We ran GW (G0W0@PBE) on ordered Hf0.5Zr0.5SSe (Pm) (uniaxial [010] strain of +1.6%) and found that its theoretical direct gap Eg,dir is 1.270 eV.
When RuRhCo2 (P4/mmm) is calculated with PET-OMat-S (machine-learned potential), the VRH shear modulus G is 120.6 GPa, the E_VRH is 293.3 GPa, the elastic stiffness constant C11 is 268.2 GPa, the elastic stiffness constant C12 is 90.37 GPa, the elastic stiffness constant C13 is 139.6 GPa and the elastic stiffness constant C33 is 282.4 GPa.
When MoVS2Se2 (P3m1) (+2.4% biaxial strain in the (0001) plane) is calculated with PBE+D3(BJ), the largest atomic spin magnetic moment is 0.750 Bohr magnetons, the E_strain is 14.02 meV per atom and the direction-averaged in-plane stress σip (positive for tension) is 5.031 GPa.
When FeVC (P3m1) (at p = 8 GPa) is calculated with AM05, the DOS near EF (about ±0.2 eV) is 1.034 states/eV per atom, the average electron speed at the Fermi level is 2.303 10⁵ m/s, the spin polarization near the Fermi level is -5.52 % and the largest atomic spin magnetic moment is 0.527 Bohr magnetons.